According to ωB97M-V/C-PCM//B3LYP-D4 with no outer waters, the aqueous-phase redox equilibrium [GeF₃(OH)₂]⁻ + 2 e⁻ + 2 H⁺ ⇌ [GeF₃]⁻ + 2 H₂O (remark: the same calculation in ωB97M-V/SMD missed its lab check) has a standard reduction potential vs. SHE of -0.06 V.

According to LC-ωPBE-D3(BJ)/SMD//B3LYP-D4 with no outer waters and a literature proton hydration energy, the monoanion/dianion couple of [NiCl₄(H₂O)₂] in water (remark: the same calculation in ωB97M-V/SMD missed its lab check; the method's mean absolute error on like measurements is 0.44 V; a species may have a lower form) has a standard reduction potential vs. SHE of 1.70 V.

At the r2SCAN-D4/SMD//B3LYP-D4 with no outer waters and a literature proton hydration energy level, the reduction of neutral [MoO₂F(OH)(H₂O)₂] to the monoanion [MoOF(OH)₃(H₂O)]⁻ in water (remark: the same calculation in ωB97M-V/SMD missed its lab check; the method's mean absolute error on like measurements is 0.26 V) shows a standard reduction potential vs. SHE of -0.48 V.

According to r2SCAN-D4/SMD//B3LYP-D4 with no outer waters, the aqueous redox couple [WOF₅]⁻/[WF₅(OH)]⁻, written as [WOF₅]⁻ + H⁺ + e⁻ ⇌ [WF₅(OH)]⁻ (remark: the same calculation in ωB97M-V/SMD missed its lab check; the method's mean absolute error on like measurements is 0.26 V) has a standard reduction potential vs. SHE of -0.84 V.